Calculations on a neutral Pd monovacancy (VPd) (site 3 of 3) in orthorhombic Pt2Pd5Al (#55) (periodic cell with 32 atoms) with WC yield a density of states within about 0.4 eV of the Fermi level of 1.052 states/eV per atom.
Calculations on orthorhombic Ni3Ag5 (#65) with DFT (LDA) yield a density of states within about 0.4 eV of the Fermi level of 1.297 states/eV per atom, a spin polarisation near the Fermi level of -17.20 % and a largest spin moment on one atom of 0.211 μB.
With HISS, we obtain for orthorhombic ZrRhAs (#62) (remark: doubtful: the average over energy may be far from the value at the Fermi level itself, and can even change the other way) a density of states within about 0.4 eV of the Fermi level of 0.127 states/eV per atom.
Calculations on tetragonal YRu2Zn2C (#123) with LAK yield a density of states within about 0.4 eV of the Fermi level of 0.437 states/eV per atom.
Calculations on Pb incorporated on the Sn sublattice (PbSn) (next to 2 Ge and 2 Sn) in triclinic ordered Sn0.25Ge0.75 (#2) (sublattice concentration 1/8) with DFT-r2SCAN yield a density of states within about 0.4 eV of the Fermi level of 0.069 states/eV per atom.
Calculations on W incorporated on the Mo sublattice (W_Mo) in tetragonal VTaMo2O10 (#99) (sublattice concentration 1/4) with DFT-r2SCAN (remark: doubtful: the cells may differ in a second way, such as a distortion that only some of them made, so their differences needn't come from the stated change) yield a density of states within about 0.4 eV of the Fermi level of 0.208 states/eV per atom, a spin polarisation near the Fermi level of 16.08 %, a net spin moment of the cell of 2.906 μB and a largest spin moment on one atom of 0.794 μB.
Calculations on neutral Rh on the Si site (RhSi) (5-fold site) in tetragonal MgLa2Rh4Si3 (#115) (periodic cell with 30 atoms) with vdW-DF yield a density of states within about 0.4 eV of the Fermi level of 0.564 states/eV per atom.
With DFT-r2SCAN, we obtain for a neutral O monovacancy (VO) (next to 2 Hf) in pyrochlore europium hafnate (periodic cell with 44 atoms) a density of states within about 0.4 eV of the Fermi level of 0.270 states/eV per atom, a spin polarisation near the Fermi level of 100 %, a net spin moment of the cell of 50 μB and a largest spin moment on one atom of 6.074 μB.